Co4Ni5Pd (P4/m, No. 83) by MACE-MPA-0 (machine-learned potential) (remark: without LO-TO splitting) → highest optical phonon frequency at Γ 268 cm⁻¹